DFT results

Ca2IrInC [P4/mmm] was studied in r²SCAN, where its σ_abs/V for a small spherical nanoparticle in water at λ = 400–700 nm equals 21 μm²/μm³ and its σ_abs/V for a small spherical nanoparticle in water at λ = 700–1350 nm equals 7.8 μm²/μm³.

Within r²SCAN, Mg2ZrPt5 [I4/mmm] is found to have a σ_abs/V for a small spherical nanoparticle in water at λ = 400–700 nm of 8.9 μm²/μm³ and a σ_abs/V for a small spherical nanoparticle in water at λ = 700–1350 nm of 4.4 μm²/μm³.

In5Al [Cm] was studied in r²SCAN, where its σ_abs/V for a small spherical nanoparticle in water at λ = 400–700 nm equals 4.2 μm²/μm³ and its σ_abs/V for a small spherical nanoparticle in water at λ = 700–1350 nm equals 1.2 μm²/μm³.

Within r²SCAN, Ni4Rh [I4/mmm] is found to have a σ_abs/V for a small spherical nanoparticle in water at λ = 400–700 nm of 11 μm²/μm³ and a σ_abs/V for a small spherical nanoparticle in water at λ = 700–1350 nm of 2.8 μm²/μm³.

CuTi4N3 [P63/mmc] was studied in r²SCAN, where its σ_abs/V for a small spherical nanoparticle in water at λ = 400–700 nm equals 23 μm²/μm³ and its σ_abs/V for a small spherical nanoparticle in water at λ = 700–1350 nm equals 5.0 μm²/μm³.

Within r²SCAN, YNi2Al [R-3m] is found to have a σ_abs/V for a small spherical nanoparticle in water at λ = 400–700 nm of 23 μm²/μm³ and a σ_abs/V for a small spherical nanoparticle in water at λ = 700–1350 nm of 5.7 μm²/μm³.

Within r²SCAN, SrMg2 Laves phase is found to have a σ_abs/V for a small spherical nanoparticle in water at λ = 400–700 nm of 32 μm²/μm³ and a σ_abs/V for a small spherical nanoparticle in water at λ = 700–1350 nm of 3.1 μm²/μm³.

BaZn2Ge2 [P4/nmm] was studied in r²SCAN, where its σ_abs/V for a small spherical nanoparticle in water at λ = 400–700 nm equals 11 μm²/μm³ and its σ_abs/V for a small spherical nanoparticle in water at λ = 700–1350 nm equals 7.2 μm²/μm³.

Within r²SCAN, Ca2MgIn5 [I4/mmm] is found to have a σ_abs/V for a small spherical nanoparticle in water at λ = 400–700 nm of 12 μm²/μm³ and a σ_abs/V for a small spherical nanoparticle in water at λ = 700–1350 nm of 2.1 μm²/μm³.

Ba2Au2In [Cmmm] was studied in r²SCAN, where its σ_abs/V for a small spherical nanoparticle in water at λ = 400–700 nm equals 25 μm²/μm³ and its σ_abs/V for a small spherical nanoparticle in water at λ = 700–1350 nm equals 10 μm²/μm³.

Nb6O13 [C2/m] was studied in r²SCAN, where its σ_abs/V for a small spherical nanoparticle in water at λ = 400–700 nm equals 12 μm²/μm³ and its σ_abs/V for a small spherical nanoparticle in water at λ = 700–1350 nm equals 7.7 μm²/μm³.

Within r²SCAN, Mg6Cd2Ga [P-62m] is found to have a σ_abs/V for a small spherical nanoparticle in water at λ = 400–700 nm of 6.6 μm²/μm³ and a σ_abs/V for a small spherical nanoparticle in water at λ = 700–1350 nm of 1.9 μm²/μm³.

Ti2TaAg [P4/mmm] was studied in r²SCAN, where its σ_abs/V for a small spherical nanoparticle in water at λ = 400–700 nm equals 16 μm²/μm³ and its σ_abs/V for a small spherical nanoparticle in water at λ = 700–1350 nm equals 3.8 μm²/μm³.

ScRu5Al4 [P4/mmm] was studied in r²SCAN, where its σ_abs/V for a small spherical nanoparticle in water at λ = 400–700 nm equals 22 μm²/μm³ and its σ_abs/V for a small spherical nanoparticle in water at λ = 700–1350 nm equals 5.0 μm²/μm³.

Cu6Al5 [Cmmm] was studied in r²SCAN, where its σ_abs/V for a small spherical nanoparticle in water at λ = 400–700 nm equals 9.7 μm²/μm³ and its σ_abs/V for a small spherical nanoparticle in water at λ = 700–1350 nm equals 4.5 μm²/μm³.

Within r²SCAN+rVV10, AuGeTe4 [C2/m] is found to have a σ_abs/V for a small spherical nanoparticle in water at λ = 400–700 nm of 13 μm²/μm³ and a σ_abs/V for a small spherical nanoparticle in water at λ = 700–1350 nm of 1.7 μm²/μm³.